| compound | space group | case | method | remark | result |
|---|---|---|---|---|---|
| an O vacancy with added H near the interface of orthorhombic Hf0.5Zr0.5O2(100) on amorphous SiO2 | - | 1.9 Å into the amorphous SiO2 from interface 1 | r2SCAN meta-GGA | one site in one model; not checked against measurements | binding energy (positive if bound) relative to interstitial H 2.8 Å into the amorphous SiO2 (Fermi level at the CBM of orthorhombic Hf0.5Zr0.5O2) 0.55 eV |
| manganese adatom on molybdenum (211) | - | - | transition-state theory on RPBE with r²SCAN+rVV10's prefactor | the same calculation in r2SCAN+rVV10 missed its lab check on barriers | Γ<sub>hop</sub> per path in the easiest direction at 25 °C 8.3e+06 s⁻¹; Γ<sub>hop</sub> per path in the easiest direction at 100 °C 1.1e+08 s⁻¹; Γ<sub>hop</sub> per path in the easiest direction at 250 °C 2e+09 s⁻¹; Γ<sub>hop</sub> per path in the easiest direction at 400 °C 9.8e+09 s⁻¹ |
| wurtzite GaN | P63mc | Fe on Ga's site next to interstitial N, charge +2, spin 2, about C1 symmetry, nucleus: Ga with 4 N at 1.93 to 1.97 Å, 3.19 Å from the atom with the most spin | DD-PBE0 on HSE06 geometries | may be spin-contaminated; the isotropic part lacks core polarization | Fermi contact term for ⁶⁹Ga 9.14 MHz; anisotropic part (A∥ − a<sub>iso</sub>)/2 of the ⁶⁹Ga hyperfine interaction 1.27 MHz |
| interstitial Co in amorphous WO<sub>3</sub> | - | averaged over the lowest-energy site in each cell | PBEsol on r²SCAN geometries | not checked against measurements; a learned potential made the glass | ε(3+/2+) − E<sub>v</sub> 0.98 eV |
| carbon adatom on hafnium (0001) | - | - | DFT (PBEsol) | the same calculation in r2SCAN+rVV10 missed its lab check on barriers; the adatom is metastable, as it's lower once it enters or rearranges the surface; it may sink or react before it hops | hopping barrier along the easiest diffusion direction 0.910 eV |
| polar orthorhombic (Pca21) HfO2 with Ti on 6.25% of the cation sites | - | (001) film at 0% biaxial strain, one quasi-random Hf30Ti2O64 cell, uniform polarization reversal with the polar and spacer layers swapping roles | HSE06 on r²SCAN+rVV10 geometries | - | theoretical E<sub>g</sub> (at the transition state) 4.79 eV |
| 4H-SiC | No. 186 | silicon-site molybdenum, 4H polytype, charge +1, spin 1/2, on the quasi-cubic site of Si, about Cs symmetry, nucleus: Mo with 4 C at 1.97 to 2.01 Å, part of the defect and with the most spin | DD-PBE0 on HSE06 geometries | not checked against measurements | eQV_zz/h for ⁹⁵Mo -5.13 MHz |
| a shorted capacitor of polar (Pca21) HfO2 (001) between Mo(110) electrodes | - | 8 cation planes thick, bcc Mo strained to fit the film, abrupt single-domain model, polarization counted from cubic fluorite, with 1/2 H added for each outermost cation at its top interface, polarized toward the top interface | RPBE on r²SCAN+rVV10 geometries | not checked against measurements | top-contact Schottky barrier for electrons minus that of the stoichiometric contact -0.11 eV |
| wet-etch step in which aqueous HF<sub>2</sub>⁻ breaks the Si-H bond in silicon native oxide (modeled as the cluster Si(OSiH<sub>3</sub>)(SiH<sub>3</sub>)<sub>2</sub>-H) | - | microsolvated by 3 extra waters, 1 mol/L etchant, associative route | PBE0-D3(BJ)/SMD//B3LYP-D4 | this method missed its lab check; the change with temperature is unreliable | common logarithm of the transition-state theory (TST) rate per bond per second in 1 molar etchant at 80 °C 1.3 |
| clean (0001) surface of titanium | - | C atom (in C6H12NSi2; bonded to 3 H and Si; C-Si 1.87 Å; one of 2 alike) of reacted SiMe3(NHSiMe3) (split into C6H12NSi2 (on Ti) and 7 × H (on Ti)), coverage = 0.84/nm2 | r²SCAN on r²SCAN+rVV10 geometries | other products may be lower | ground-state Bader charge of C -0.75 e |
| N2H4* → 2 NH2* on Cp-precovered Rh(111) (1.9 Cp/nm²) | - | slab cell with a surface area of 1.57 nm² | RPBE//rev-vdW-DF2 | the clean surface's cell may differ in width | TS energy shift, covered minus clean surface, gas-referenced 0.51 eV |
| zinc-blende GaAs | F-43m | interstitial K, in the lowest form on its migration path | HSE06 hybrid DFT | the same calculation in r2SCAN missed its lab check | isotropic elastic dipole in charge state +1 with the Fermi level at the VBM (positive for lattice expansion) 13.5 eV |
| monoclinic HfO<sub>2</sub> | - | defect pair of a nitrogen interstitial defect and hafnium-site silicon, charge +2, spin 1/2, about C1 symmetry, nucleus: O with 1 N at 1.30 Å and 2 Hf at 2.18 to 2.41 Å, 1.3 Å from the atom with the most spin | r²SCAN on HSE06 geometries | - | ¹⁷O quadrupole coupling constant -12.5 MHz; Voronoi spin population of the atom 0.201 electrons |
| α-Al2O3 | R-3c | Os on Al's site, charge +3, spin 1, about C1 symmetry | HSE06 hybrid DFT | - | total spin population on the Al atoms 0.04 electrons; total spin population on the O atoms 0.65 electrons; total spin population on the Os atoms 1.31 electrons |
| amorphous InGaZnO_x (In/Ga/Zn molar ratio 5/1/6) | - | O atom (bonded to 1 Ga and 3 Zn; to 1 Ga and 2 Zn without the defect; 3.43 Å from the defect) at interstitial H (charge -1; as a hydroxyl; nearest metals In at 2.7 Å, Zn at 2.7 Å, Ga at 2.8 Å, Zn at 2.8 Å and Zn at 3.3 Å) | r2SCAN meta-GGA | not checked against measurements; a learned potential made the glass; it may ionize in a larger cell; metals trap two of the electrons, and in HSE06 such forms are almost never as stable as charge +1; without the cell's charged background, about 0.2 eV higher per unit of positive charge; with the core hole its sign may differ | initial-state O 1s core-level shift (CLS) from the mean O binding energy in the defect-free film 0.15 eV; initial-state ΔBE(O 1s) vs. the same atom without the defect 0.23 eV |
| bare (100) face of diamond, reconstructed 2×1 with symmetric dimers | - | surface C atom (bonded to 3 C, and to Si of the adsorbate; 0.2 Å above the adsorbate-free surface's top heavy atom) beside reacted SiMe3Cl (split into C2H6ClSi (on C) and CH3 (on C)), coverage = 0.99/nm2 | r²SCAN ΔSCF on r²SCAN+rVV10 geometries | its lab check passed, but had no case like this; other products may be lower | BE(C 1s) relative to E<sub>vac</sub> of the surface prior to adsorption (single-line experimental calibration) 290.21 eV; binding energy offset of the carbon 1s photoemission peak from the substrate's own peak -0.74 eV; initial-state C 1s chemical shift referenced to the substrate signal -0.46 eV; final-state component of the C 1s CLS (referenced to the substrate line) -0.28 eV |
| interstitial H at the interfaces of Si<sub>3</sub>N<sub>4</sub> on both polar surfaces of Al<sub>0.25</sub>Ga<sub>0.75</sub>N | - | 2.0 Å into the amorphous Si3N4 from interface 2, the N face, (000-1), of Al0.25Ga0.75N against Si3N4, bonded to 1 N at charge +1, bonded to 1 N at charge -1, Fermi level at the VBM of Al0.25Ga0.75N, against H2 molecules | HSE06 hybrid DFT | one site in one model; the defect moves or rebonds away from this site; the H stays a proton, with its electrons on the stack's own atoms; not checked against measurements | formation energy, charge state 0 0.03 eV |
| W on the Si site near the interface of SiO<sub>2</sub> on Si<sub>3</sub>N<sub>4</sub> | - | 1.2 Å into the amorphous SiO2 from interface 2, at a site bonded to 1 N + 3 O, Fermi level at the VBM of amorphous Si3N4, against bcc W and Si | HSE06 hybrid DFT | one site in one model; includes a wider rearrangement of the stack; a hybrid's energy for a metal is a doubtful reference; not checked against measurements | formation energy, charge state -1 8.00 eV |
| a 5-atom Zn cluster on bare θ-TaN(0001), ending in Ta | - | lowest form found, unreacted with the surface | RPBE | the same calculation in r2SCAN+rVV10 missed its lab check; a larger cell may hold a lower, longer shape | energy gain per atom on clustering of isolated adatoms (positive if clustering is favourable) -0.05 eV; adatom detachment energy (one atom, final state an isolated adatom) -0.06 eV; energy per atom relative to the bulk metal -0.61 eV; cluster binding energy per atom with respect to atoms in vacuum (> 0 if bound) 1.35 eV; fragmentation energy, N → 3 + 2 atoms, both fragments adsorbed -0.03 eV |
| a-InGaO (In:Ga = 2:1) | - | In atom (bonded to 6 O; 3.88 Å from the defect) at an O vacancy (charge 0; the missing O was bonded to 1 In and 2 Ga; nearest metals Ga at 1.5 Å, In at 2.1 Å, Ga at 2.1 Å, In at 3.0 Å and In at 3.5 Å) | LAK on r²SCAN geometries | such values missed their lab check, which had only other elements; a learned potential made the glass | QCC C_Q for In-115 -84 MHz |
| β-Si3N4 | P63/m | B on Si's site next to Si on N's site, on the N site with 3 Si neighbours at a mean 1.73 Å, net spin 0 μB at charge +2 and 1 μB at charge +1 | HSE06 hybrid DFT | such values missed their lab check | structural relaxation energy of the q = +2 state from the atomic positions of the q = +1 state 1.26 eV; Huang–Rhys factor in charge state +2, starting from the geometry of charge state +1 28; effective vibrational energy ħΩ of the charge +2 state along the +2/+1 configuration coordinate 41 meV; structural relaxation energy of the q = +1 state from the atomic positions of the q = +2 state 1.60 eV; Huang–Rhys factor in charge state +1, starting from the geometry of charge state +2 35; effective vibrational energy ħΩ of the charge +1 state along the +2/+1 configuration coordinate 42 meV |
| diffusion of the interstitial O along the (131) twin boundary in C54 TiSi<sub>2</sub> | - | with a the shortest axis and c the longest | RPBE | not checked against measurements | energy of the defect at the boundary minus that of the same defect in bulk TiSi<sub>2</sub> -1.07 eV |
| shorted ferroelectric capacitor with P4mm PbZr<sub>0.5</sub>Ti<sub>0.5</sub>O<sub>3</sub>(001) meeting the terminal Ni plane of NiAl(001) at both interfaces | - | 16 cation planes thick, ending in (Zr,Ti)O2 below and PbO above, ordered alloy, CsCl-type NiAl strained to fit the film, abrupt single-domain model, polarized toward the top interface | LDA on r²SCAN+rVV10 geometries | the same calculation in HSE06 missed its lab check | E<sub>C</sub> − E<sub>F</sub> at the interface that the polarisation points away from 1.12 eV; Schottky barrier for electrons Φ<sub>Bn</sub> (P toward the contact) 0.49 eV; depth of the valence-band maximum below the electrode Fermi level (P away from the interface) 1.23 eV; hole barrier Φ<sub>h</sub> at the interface with positive bound polarization charge 1.86 eV |
| a-GaZnO (Ga:Zn = 1:2) | - | Zn atom (bonded to 4 O; 3.58 Å from the defect) at an O vacancy (charge +2; the missing O was bonded to 1 Ga and 3 Zn; nearest metals Zn at 2.3 Å, Zn at 2.8 Å, Zn at 3.3 Å, Zn at 3.3 Å and Zn at 3.6 Å) | r2SCAN meta-GGA | such values missed their lab check; a learned potential made the glass; includes a lasting rearrangement of the glass | ⁶⁷Zn NQCC (C_Q) 36.8 MHz; η<sub>Q</sub> 0.66 |
| gas-phase silylation Pt(CH3)3Cp + SiH4 → Pt(SiH3)(CH3)2Cp + CH4 | - | - | r²SCAN-D4//ωB97X-D3(BJ) | not checked against measurements; part of the path wasn't followed, so the barrier may be higher; a lower saddle may exist; one step's saddle wasn't found in DFT | enthalpy of the singlet transition state for step 1 of 2 relative to the separated reactants at 298 K 111.9 kJ mol⁻¹ |
| amorphous InGaZnO_x (In/Ga/Zn molar ratio 10/1/1) | - | In atom (bonded to 6 O; 3.89 Å from the defect) at interstitial H (charge -1; as a hydroxyl; nearest metals Ga at 2.7 Å, Zn at 2.7 Å, In at 2.8 Å, In at 3.0 Å and In at 3.2 Å) | r2SCAN meta-GGA | such values missed their lab check, which had only other elements; a learned potential made the glass; it may ionize in a larger cell; metals trap two of the electrons, and in HSE06 such forms are almost never as stable as charge +1; includes a lasting rearrangement of the glass | QCC C_Q for In-115 -247 MHz; η<sub>Q</sub> 0.48 |
| a-GaZnO (Ga:Zn = 2:1) | - | Zn atom (bonded to 5 O; 3.50 Å from the defect) at interstitial H (charge -1; as H on metal; nearest metals Ga at 1.7 Å, Zn at 1.8 Å, Ga at 2.2 Å, Zn at 3.0 Å and Ga at 3.1 Å) | r2SCAN meta-GGA | not checked against measurements; a learned potential made the glass; usually not the lowest form at this charge; without the cell's charged background, about 0.2 eV higher per unit of positive charge; with the core hole its sign may differ | initial-state Zn 1s core-level shift (CLS) from the mean Zn binding energy in the defect-free film 0.20 eV; initial-state ΔBE(Zn 1s) vs. the same atom without the defect 0.08 eV |
| reaction CoH(PF<sub>3</sub>)<sub>4</sub>* → CoH(PF<sub>3</sub>)<sub>3</sub>* + PF<sub>3</sub>* on Co/Si-terminated CoSi(100) precovered with 2.6 N(CH<sub>3</sub>)<sub>2</sub> per nm² | - | supercell area of 1.56 nm² | optB88-vdW//rev-vdW-DF2 | the same calculation in rev-vdW-DF2 missed its lab check on clean surfaces' barriers; only an estimate, as no saddle converged | transition-state energy relative to the gas-phase reactant 0.02 eV |
| gas-phase dissociative electron attachment e⁻ + YCl3(NMe3) → YCl2(NMe3)⁻ + Cl | - | - | B2GP-PLYP-D3(BJ)//ωB97X-D3(BJ) | not checked against measurements | thermochemical threshold E<sub>th</sub>(0 K) 5.26 eV |
| CaF2 | Fm-3m | interstitial Ta, in the lowest form on its migration path | DFT (PBEsol) | the supercell may bias an open shell's anisotropy; not checked against measurements | lowest eigenvalue of the elastic dipole tensor in charge state +2, with the Fermi level at the VBM (positive for lattice expansion) 10.7 eV; middle of the three eigenvalues of the elastic dipole P, charge state q = +2, Fermi level pinned at the VBM, P > 0 for expansion 10.7 eV; P<sub>1</sub> in the +2 charge state for E<sub>F</sub> = E<sub>v</sub> (elastic dipole principal values ordered P<sub>1</sub> ≥ P<sub>2</sub> ≥ P<sub>3</sub>, positive for dilatation of the crystal) 11.9 eV |
| BPSG (Si<sub>28</sub>B<sub>6</sub>P<sub>4</sub>O<sub>75</sub> model, Si:B:P = 14:3:2) | - | reaction Si-O + CH3OH → Si-OCH3 + H-O of one molecule with one Si-O bond, 3 typical bonds, averaged | r²SCAN on r²SCAN+rVV10 geometries | the same calculation in r2SCAN+rVV10 missed its lab check on reaction energies; the glass is a bond-switching model | energy of reaction from the separated gas molecule and glass, negative when energetically favored 0.84 eV |
| As_Ga close to the Al<sub>2</sub>O<sub>3</sub>–In<sub>0.5</sub>Ga<sub>0.5</sub>As(001) interface, In<sub>0.5</sub>Ga<sub>0.5</sub>As As-terminated | - | 5.4 Å from interface 2 on the In<sub>0.5</sub>Ga<sub>0.5</sub>As side, lower As-terminated In<sub>0.5</sub>Ga<sub>0.5</sub>As (001) abutting Al<sub>2</sub>O<sub>3</sub>, 4×As coordination | HSE06 hybrid DFT | one site in one model; one charge is only metastable; not converged with the cell's size; this method missed its lab check; includes rebonding | 1D configuration coordinate offset ΔQ, charge states 0/-2 17.0 amu^½ Å |